Calculated properties

Calculations on a surface Ni atom (bonded to 4 Si, and to N of the adsorbate; 0.1 Å above the adsorbate-free surface's top heavy atom) beside intact adsorbed N2O on bare Pnma-NiSi(010) (shortest cell edge along b) (θ = 0.89 nm⁻²) with PBEsol ΔSCF on r²SCAN+rVV10 geometries (remark: its lab check passed, but had no case like this; the thin slab distorts; the surface is metastable, as it has a lower form; at best metastable, as a reacted form is lower; a bond of the surface opens) yield a Ni 2p3/2 core-level shift with respect to the substrate line of -0.74 eV.